{"formula": "antipolar orthorhombic (Pbca) HfO2 with N on 1.56% of the anion sites and H on 1.56% of the anion sites", "case": "Hf32O62NH supercell, zero stress", "xc": "r²SCAN+rVV10", "ECN(H)": 2.8, "mean bond length at H sites [Å]": 2.157}